First-principles data

alpha-cristobalite SiO2 (101) surface carrying 4.9 × 10¹⁴ single silanols/cm², band of the C-H stretch of CH bonded to two C and Hf (5 modes per cell) at the reacting site before the step O-Hf(C5H5)(NMe2)2* → O-HfH(C5H5)(NMe2)* + MeN=CH2 (earlier: HfCp(NMe2)3 binds at O-H and loses NMe2 as HNMe2), 1.6 nm² cell | r²SCAN+rVV10 (remark: such values missed their lab check in r2SCAN+rVV10) | intensity-weighted mean harmonic frequency: 3227 cm⁻¹ | 0→1 transition wavenumber (Morse oscillator estimate): 3102 cm⁻¹ | harmonic frequency with H replaced by D: 2397 cm⁻¹
alpha-Al2O3 [R-3c], interstitial N, charge -1, C1 symmetry, local vibrational mode: the highest of 2, mainly a stretch of O-N | RPBE at r²SCAN's lattice (remark: its lab check passed, but had no case like this) | wave number within the harmonic approximation: 998 cm⁻¹
AlN(10-10) with NH2 and H coadsorbed one per site on all first-layer Al and N atoms respectively, band of the symmetric N-H stretch of weakly hydrogen-bonded NH2 bonded to Al (6 modes per cell), 0.9 nm² cell | rev-vdW-DF2 | intensity-weighted mean harmonic frequency: 3329 cm⁻¹
monoclinic Ga2O3, substitutional Si on the Ga site (SiGa), charge +1, at a 4-fold site of Ga, Cs symmetry, local vibrational mode: the 2nd highest of 4 | DFT (r2SCAN) (remark: its lab check passed, but had no case like this) | wave number within the harmonic approximation: 886 cm⁻¹ | harmonic frequency with the defect's ²⁸Si replaced by ³⁰Si: 874 cm⁻¹
gaseous GeClI2, name: chlorodiiodogermyl radical | ωB97X-D3(BJ) | harm. freq. (mode 1/6, ascending): 65 cm⁻¹ | harm. freq. (mode 2/6, ascending): 102 cm⁻¹ | harm. freq. (mode 3/6, ascending): 120 cm⁻¹ | harm. freq. (mode 4/6, ascending): 231 cm⁻¹ | harm. freq. (mode 5/6, ascending): 288 cm⁻¹ | harm. freq. (mode 6/6, ascending): 424 cm⁻¹
Ge(110) slab with H atoms on the remaining surface sites, band of the rock of SiH2 bonded to Ge and Si (mixed with the rock of SiH3 bonded to Si; one mode per cell) at the reacting site after the step Si2H6(g) → Si2H5* + H* (at two bonded surface atoms (bare Ge and bare Ge)), 1.4 nm² cell | r²SCAN+rVV10 (remark: the product may have lower forms; less sure, as it couples to atoms that were held) | wave number (harmonic): 323 cm⁻¹ | harmonic frequency with H replaced by D: 240 cm⁻¹
amorphous Ta2O5 surface with 4.7 OH groups per nm², band of the bend of OH bonded to Ta (the 2nd highest in wavenumber of 3 such; 2 modes per cell), 1.3 nm² cell | DFT-PBEsol (remark: such values missed their lab check in r2SCAN+rVV10; one small patch, and a learned potential made the glass) | intensity-weighted mean harmonic frequency: 597 cm⁻¹
adsorbate-free β-Si3N4(0001) surface, band of the twist of CH2 bonded to C and N (the lower in wavenumber of 2 such; one mode per cell) at the reacting site after the step Hf(NEtMe)4 → Hf(NEtMe)3* + NEtMe*, 1.5 nm² cell | rev-vdW-DF2 (remark: such values missed their lab check in r2SCAN+rVV10; the product may have lower forms) | wave number (harmonic): 1222 cm⁻¹
clean Si(001)-2×1, band of the Ge-Si stretch of SiH2 bonded to Ge and Si (mixed with the motion of the slab's own bonds; one mode per cell) at the reacting site after the step Si2H6(g) → Si2H5* + H* (at the two atoms of one dimer (bare Si and bare Ge)), 2.4 nm² cell | DFT-PBEsol (remark: the product may have lower forms) | wave number (harmonic): 327 cm⁻¹
hydroxylated (-111) face of monoclinic-phase HfO2 with singly coordinated OH at 2.3 nm⁻² and bridging OH at 2.3 nm⁻², band of the O-H stretch of hydrogen-bonded OH bonded to two Hf (one mode per cell) at the reacting site before the step Mo(CO)6 → Mo(CO)5* + CO, 1.3 nm² cell | rev-vdW-DF2 (remark: such values missed their lab check in r2SCAN+rVV10) | wave number (harmonic): 2949 cm⁻¹
pristine Ru(0001), band of the antisymmetric C-H stretch of CH3 bonded to N (the lower in wavenumber of 2 such; 4 modes per cell) at the reacting site after the step Hf(NMe2)4 → Hf(NMe2)3* + NMe2*, 1.0 nm² cell | rev-vdW-DF2 (remark: such values missed their lab check in r2SCAN+rVV10; the product may have lower forms) | intensity-weighted mean harmonic frequency: 2866 cm⁻¹
hydroxylated w-ZnO(0001) with a bridging OH density of 5.6 nm⁻², band of the O-H stretch of OH bonded to three Zn (one mode per cell) at the reacting site after the step O-H* + MoO2Cl2 → O-MoO2Cl* + HCl, 1.1 nm² cell | rev-vdW-DF2 (remark: such values missed their lab check in r2SCAN+rVV10; the slab has an unscreened polarization field; the product may have lower forms) | wave number (harmonic): 3651 cm⁻¹
gaseous SI2⁺, doublet, cation of: sulfur diiodide | ωB97X-D3(BJ) | harm. freq. (mode 1/3, ascending): 106 cm⁻¹ | harm. freq. (mode 2/3, ascending): 399 cm⁻¹ | harm. freq. (mode 3/3, ascending): 434 cm⁻¹
InGaZnO4 [P2/m], defect pair of an O interstitial and substitutional Al on the Zn site (O(i)–Al(Zn)), Ga and Zn ordered in rows, charge +1, C1 symmetry, local vibrational mode: the highest of 4, mainly a stretch of O-O | HSE06 at r²SCAN's lattice (remark: its lab check passed, but had no case like this) | wave number within the harmonic approximation: 1074 cm⁻¹
diamond (C), interstitial H atom (H(i)), charge +1, C1 but nearly C2 symmetry, local vibrational mode: the 2nd highest of 2 | HSE06 at r²SCAN's lattice | harmonic vibrational frequency (96-site supercell, single k-point): 1989 cm⁻¹
HfZrO4 [Pc], defect pair of substitutional Mg on the Hf site and substitutional C on the O site (MgHf–CO), polar orthorhombic phase, Hf and Zr in alternate (001) planes, charge +2, at a 3-fold site of O, C1 symmetry, local vibrational mode: the 3rd highest of 3 | DFT (r2SCAN) (remark: its lab check passed, but had no case like this; may lie within the host's longitudinal optical band) | wave number within the harmonic approximation: 810 cm⁻¹ | harmonic vibrational wavenumber after ¹²C → ¹³C isotopic substitution of the defect's C: 805 cm⁻¹